Simulation summary

Task: estimate the PBEsol result for the Ti-Pt-Ni-Zn compound TiPtNiZn (I-4m2, no. 119) (ε_[100] = -0.75%, uniaxial) (remark: doubtful: the average over energy may be far from the value at the Fermi level itself, and can even change the other way).
Answer: density of states N(E) averaged over approximately EF ± 0.2 eV 0.649 states/eV per atom

Task: estimate the HISS result for YCd2AsO6 (R3, no. 146).
Answer: bulk modulus B 178 GPa

Task: estimate the PBEsol+DMFT result for the Lu-Co-Al compound Lu2Co2Al (Immm, no. 71).
Answer: maximum PM-phase persistent d-shell moment 0.153 Bohr magnetons, largest instantaneous d-electron local moment 1.420 Bohr magnetons and ratio of the quasiparticle effective mass to the band mass 1.258

Task: estimate the PBEsol result for NiAs-type TiSe (remark: without LO-TO splitting).
Answer: highest Γ-point phonon frequency 273 cm⁻¹

Task: estimate the PET-MAD-S 1.6 (machine-learned potential) result for indium gallium aluminum nitride (In3GaAlN5) (R3m, no. 160).
Answer: lowest zone-centre optic mode frequency (negative when imaginary) 59.75 cm⁻¹

Q: What does r2SCAN give for Mo3W5 (C2) (on the lattice of Nb3W5)?
A: The electron-phonon mass enhancement parameter λ is 0.326 and the average distance an electron travels between collisions at 300 K is 14.10 nm.

Q: What does r2SCAN give for zirconium niobium carbide (Zr2NbC3) (I4/mmm, no. 139)?
A: The density of states N(E) averaged over approximately EF ± 0.2 eV is 0.239 states/eV per atom, the isotropically averaged Drude plasma energy is 5.190 eV, the Drude plasma frequency for light polarized in the basal plane is 5.053 eV, the Drude plasma frequency for light polarized along c is 5.453 eV, the direction-averaged resistivity scaling figure of merit (ρ0λ) is 13.58 10⁻¹⁶ Ω m² and the resistivity–mean free path product in the basal plane is 14.20 10⁻¹⁶ Ω m².

Task: estimate the r2SCAN result for LiThNTe (R-3m, no. 166) (remark: without LO-TO splitting).
Answer: highest Γ-point phonon frequency 575 cm⁻¹

Q: What does PBEsol+DMFT give for Nb4B2SnGe (P-6m2)?
A: The maximum PM-phase persistent d-shell moment is 0.062 Bohr magnetons, the largest instantaneous d-electron local moment is 1.710 Bohr magnetons and the ratio of the quasiparticle effective mass to the band mass is 1.075.

Task: estimate the PET-MAD-S 1.6 (machine-learned potential) result for Ag3HF2 (P-3m1, no. 164).
Answer: bulk modulus B 78 GPa

Task: estimate the PBEsol0 result for Cd2SnGeAs4 (I-4, no. 82).
Answer: mixing energy relative to CdSnAs2 and CdGeAs2 in the I-42d structure 3.278 meV atom⁻¹

Task: estimate the PBEsol result for CuScAl4O8 (R3m) (remark: without LO-TO splitting).
Answer: highest Γ-point phonon frequency 738 cm⁻¹